With B3LYP, we obtain for trigonal Ca26CdC27Se9 (P3m1) a net magnetic moment μ of 0.00 Bohr magnetons per atom. Calculations on cubic LiSr4B3N6 (Im-3m) with HSE06 yield a net magnetic moment μ of 0.00 Bohr magnetons per atom. With r2SCAN+U, we obtain for orthorhombic Mg3NiO4 (Pmmn) (remark: the magnetic order is undecided) a net magnetic moment μ of 0.00 Bohr magnetons per atom. Calculations on orthorhombic BeGaAsTe (I212121) with r2SCAN yield a net magnetic moment μ of 0.00 Bohr magnetons per atom. With r2SCAN, we obtain for NiRh3O8 (Pmmm) a net magnetic moment μ of 0.02 Bohr magnetons per atom. With r2SCAN+rVV10, we obtain for tetragonal Na2ZnSiSe3S (P-4m2) a net magnetic moment μ of 0.00 Bohr magnetons per atom. Calculations on hexagonal Nb2W3Re3N12 (P-62m) with PBEsol yield a net magnetic moment μ of 0.00 Bohr magnetons per atom. Calculations on Nb5In2Te2 (I4/mmm) with PBEsol yield a net magnetic moment μ of 0.00 Bohr magnetons per atom. Calculations on orthorhombic NiGe2O6 (Pnma) with r2SCAN yield a net magnetic moment μ of 0.00 Bohr magnetons per atom. With r2SCAN, we obtain for triclinic Y2Bi12PtRuO24 (P-1) (remark: the magnetic order is undecided) a net magnetic moment μ of 0.05 Bohr magnetons per atom. With r2SCAN+rVV10, we obtain for triclinic Na21Sr2O(CN2)11(NH2) (P1) a net magnetic moment μ of 0.00 Bohr magnetons per atom. With r2SCAN, we obtain for rhombohedral scandium tungstate (R-3c) a net magnetic moment μ of 0.00 Bohr magnetons per atom. Calculations on orthorhombic La3PaO7 (Cmcm) with r2SCAN+rVV10 yield a net magnetic moment μ of 0.00 Bohr magnetons per atom. With r2SCAN+U, we obtain for triclinic Lu3CuO6 (P-1) a net magnetic moment μ of 0.00 Bohr magnetons per atom. Calculations on orthorhombic copper aluminium ditelluride (Pca21) with r2SCAN+rVV10 yield a net magnetic moment μ of 0.00 Bohr magnetons per atom. With HSE06+D3, we obtain for monoclinic InNHF (P21) a net magnetic moment μ of 0.00 Bohr magnetons per atom.